DFT results

Q: What does r2SCAN+rVV10 give for a neutral O vacancy (VO) (3-fold site) in MnPt$_{3}$O$_{6}$ (Cmmm) (relative to the pure elements, supercell of 30 atoms) (remark: not the ground state; doubtful: it includes the strain energy of another functional's geometry)?
A: The formation energy is 2.71 eV.

Task: estimate the PBEsol+DMFT result for a nanosheet of cobalt monoselenide (R-3m) (number of layers: 4).
Answer: largest lasting moment of a d shell in the paramagnet 0.348 μB, largest instantaneous moment of a d shell 1.529 μB and mass enhancement of the quasiparticles 1.615

Task: estimate the DFT-PBEsol result for an In substitutional on Zn (InZn) in Zr$_{5}$ZnSn$_{3}$ (P6$_{3}$/mcm) (1 out of 4).
Answer: density of states within about 0.4 eV of the Fermi level 0.699 states/eV per atom

Task: estimate the vdW-DF2 result for a (010)-oriented monoclinic Pt$_{3}$Si surface (film thickness 11.7 Å) (remark: doubtful: it includes the strain energy of another functional's geometry).
Answer: surface energy 0.99 J/m²

Q: What does DFT-PBEsol give for the (100) surface of Zn2SiO4 (I-42m) (9.4 Å film)?
A: The theoretical smallest direct gap is 2.660 eV.
Experiment gives bulk Zn2SiO4 (willemite, R-3) a band gap of 5.4 eV.

Task: estimate the DFT (LDA) result for a (11-20)-oriented IrAg$_{2}$CuAl$_{4}$ surface (P3m1) (film thickness 8.4 Å) (remark: doubtful: the cells may differ in a second way, such as a distortion that only some of them made, so their differences needn't come from the stated change).
Answer: work function 4.50 eV

Task: estimate the DFT-HSE06 result for a neutral Al antisite on the Sc site (AlSc) in MgSc$_{2}$Al$_{9}$ (P4/mmm) (calculated in a cell of 48 atoms).
Answer: density of states within about 0.4 eV of the Fermi level 0.315 states/eV per atom

Task: estimate the DFT-HSE06 result for a neutral Fe vacancy (VFe) (next to 2 Co, 4 Fe, 2 Mn and 4 Ni) in MnFe$_{4}$CoNi$_{2}$ (P2/m) (relative to the pure elements, supercell of 32 atoms) (remark: doubtful: it includes the strain energy of another functional's geometry).
Answer: formation energy 0.52 eV